According to HSE06 on r2SCAN geometries, a Zn atom (bonded to 4 O at 1.92 to 2.03 Å) in amorphous InGaZnO4 of low density (5.24 g/cm³) (defect-free, quenched sample 3) (remark: such values missed their lab check; a learned potential made the glass; the sign means little, as η is near 1) has a quadrupole coupling C_Q of ⁶⁷Zn of -22.4 MHz.
At the LAK on r2SCAN geometries level, a Zn atom (bonded to 4 O; 3.48 Å from the defect) at an O vacancy (charge +2; the missing O was bonded to 1 Ga and 2 Zn; nearest metals Ga at 1.8 Å, Zn at 2.1 Å, Zn at 2.2 Å, Ga at 3.2 Å and Zn at 3.5 Å) in amorphous Ga-Zn oxide (Ga:Zn = 1:1) (remark: such values missed their lab check; a learned potential made the glass) shows a quadrupole coupling C_Q of ⁶⁷Zn of -20.2 MHz.
At the HSE06 on r2SCAN geometries level, a Zn atom (bonded to 4 O; 3.49 Å from the defect) at an O vacancy holding one H (charge +1; as H on metal; the missing O was bonded to 2 Ga and 1 Zn; nearest metals Ga at 1.7 Å, Zn at 1.8 Å, Ga at 3.0 Å, Zn at 3.5 Å and Zn at 3.5 Å) in amorphous gallium zinc oxide with an atomic Ga:Zn ratio of 1:5 (remark: such values missed their lab check; a learned potential made the glass; includes a lasting rearrangement of the glass) shows a quadrupole coupling C_Q of ⁶⁷Zn of -28.3 MHz.
According to r2SCAN with semicore states, a Zn atom (bonded to 6 O at 2.03 to 2.44 Å) in a-InGaZnO (In:Ga:Zn = 1:1:4) (melt-quench model no. 3, without defects) (remark: such values missed their lab check; a learned potential made the glass) has a quadrupole coupling C_Q of ⁶⁷Zn of 16.6 MHz.
At the HSE06 on r2SCAN geometries level, a Zn atom (bonded to 4 O; 2.60 Å from the defect) at an O vacancy (charge +2; the missing O was bonded to 4 Zn; nearest metals Zn at 1.9 Å, Zn at 2.3 Å, Zn at 2.3 Å, Zn at 2.6 Å and Zn at 3.1 Å) in amorphous indium zinc oxide with an atomic In:Zn ratio of 1:5 (remark: such values missed their lab check; a learned potential made the glass) shows a quadrupole coupling C_Q of ⁶⁷Zn of -20.0 MHz.
According to r2SCAN, a Zn atom (bonded to 4 O; 3.08 Å from the defect) at an O vacancy (charge 0; the missing O was bonded to 1 Ga and 3 Zn; nearest metals Zn at 2.1 Å, Zn at 2.1 Å, Zn at 2.5 Å, Ga at 2.6 Å and Ga at 3.1 Å) in a-InGaZnO (In:Ga:Zn = 1:3:6) (remark: such values missed their lab check; a learned potential made the glass) has a quadrupole coupling C_Q of ⁶⁷Zn of 24.0 MHz and a field-gradient asymmetry η of 0.55.
At the LAK on r2SCAN geometries level, a Zn atom (bonded to 4 O; 2.88 Å from the defect) at interstitial H (charge -1; as a hydroxyl; nearest metals Zn at 2.5 Å, Zn at 2.5 Å, Zn at 2.6 Å, Ga at 2.7 Å and In at 2.8 Å) in a-InGaZnO (In:Ga:Zn = 1:1:2) (remark: such values missed their lab check; a learned potential made the glass; metals trap two of the electrons, and in HSE06 such forms are almost never as stable as charge +1; includes a lasting rearrangement of the glass) shows a quadrupole coupling C_Q of ⁶⁷Zn of -27.8 MHz.
According to HSE06 on r2SCAN geometries, a Zn atom (bonded to 5 O; 3.97 Å from the defect) at an O vacancy holding one H (charge +1; as H on metal; the missing O was bonded to 1 Ga and 2 Zn; nearest metals Ga at 1.9 Å, Zn at 2.0 Å, Zn at 2.3 Å, In at 3.0 Å and Ga at 3.4 Å) in amorphous In-Ga-Zn oxide (In:Ga:Zn = 5:1:3) (remark: such values missed their lab check; a learned potential made the glass) has a quadrupole coupling C_Q of ⁶⁷Zn of 19.2 MHz.
According to HSE06 on r2SCAN geometries, a Zn atom (bonded to 5 O; 2.47 Å from the defect) at an O vacancy holding two H (charge 0; as two H on metals; the missing O was bonded to 2 In and 1 Ga; nearest metals In at 1.8 Å, Ga at 2.1 Å, In at 2.4 Å, Ga at 3.1 Å and Zn at 3.4 Å) in a-InGaZnO (In:Ga:Zn = 3:1:2) (remark: such values missed their lab check; a learned potential made the glass; includes a lasting rearrangement of the glass) has a quadrupole coupling C_Q of ⁶⁷Zn of -31.0 MHz.
At the r2SCAN level, a Zn atom (bonded to 4 O; 2.80 Å from the defect) at interstitial H (charge -1; as a hydroxyl; nearest metals Zn at 2.3 Å, Zn at 2.4 Å, Zn at 2.8 Å, Zn at 2.8 Å and In at 2.8 Å) in a-InGaZnO (In:Ga:Zn = 5:1:6) (remark: such values missed their lab check; a learned potential made the glass; it may ionize in a larger cell; metals trap two of the electrons, and in HSE06 such forms are almost never as stable as charge +1; includes a lasting rearrangement of the glass) shows a quadrupole coupling C_Q of ⁶⁷Zn of 22.4 MHz and a field-gradient asymmetry η of 0.22.
At the HSE06 on r2SCAN geometries level, a Zn atom (bonded to 4 O; 3.35 Å from the defect) at interstitial H (charge -1; as H on metal; nearest metals Zn at 1.6 Å, Zn at 1.8 Å, Zn at 1.8 Å, Zn at 2.5 Å and Zn at 3.3 Å) in amorphous In-Zn oxide (In:Zn = 1:3) (remark: such values missed their lab check; a learned potential made the glass; usually not the lowest form at this charge) shows a quadrupole coupling C_Q of ⁶⁷Zn of -18.6 MHz.
At the HSE06 on r2SCAN geometries level, a Zn atom (bonded to 4 O and 1 H; to 4 O without the defect; 2.17 Å from the defect) at an O vacancy holding one H (charge +1; as H on metal; the missing O was bonded to 1 In and 3 Zn; nearest metals Zn at 1.9 Å, Zn at 2.0 Å, Zn at 2.2 Å, In at 2.4 Å and Zn at 3.0 Å) in amorphous indium zinc oxide with an atomic In:Zn ratio of 1:1 (remark: such values missed their lab check; a learned potential made the glass) shows a quadrupole coupling C_Q of ⁶⁷Zn of -13.9 MHz.
At the r2SCAN level, a Zn atom (bonded to 4 O; 3.46 Å from the defect) at an O vacancy (charge +2; the missing O was bonded to 4 In; nearest metals In at 2.1 Å, In at 2.2 Å, In at 2.4 Å, In at 2.8 Å and Zn at 3.0 Å) in amorphous indium zinc oxide with an atomic In:Zn ratio of 1:2 (remark: such values missed their lab check; a learned potential made the glass; includes a lasting rearrangement of the glass; the sign means little, as η is near 1) shows a quadrupole coupling C_Q of ⁶⁷Zn of 18.6 MHz and a field-gradient asymmetry η of 0.94.
According to HSE06 on r2SCAN geometries, a Zn atom (bonded to 4 O; 3.62 Å from the defect) at an O vacancy holding one H (charge -1; as H on metal; the missing O was bonded to 1 In, 1 Ga and 1 Zn; nearest metals Zn at 1.9 Å, In at 2.2 Å, Ga at 2.4 Å, Ga at 3.0 Å and Ga at 3.4 Å) in amorphous In-Ga-Zn oxide (In:Ga:Zn = 2:1:1) (remark: such values missed their lab check; a learned potential made the glass; metals trap two of the electrons, and in HSE06 such forms are almost never as stable as charge +1; includes a lasting rearrangement of the glass) has a quadrupole coupling C_Q of ⁶⁷Zn of 21.3 MHz.